compound & system & theory & remark & electric quadrupole coupling constant C_Q of the O-17 nucleus [MHz] & asymmetry η$_Q$ of the quadrupole coupling tensor \\
\hline
InGaZnO$_4$ in a low-density amorphous state at 5.53 g/cm³ & O atom (bonded to 1 Ga and 2 Zn; 3.88 Å from the defect) at an O vacancy (charge +2; the missing O was bonded to 1 In, 1 Ga and 2 Zn; nearest metals Ga at 2.4 Å, In at 2.5 Å, Zn at 2.5 Å, Zn at 2.8 Å and Ga at 3.2 Å) & r2SCAN & such values missed their lab check; a learned potential made the glass & 5.03 & 0.45 \\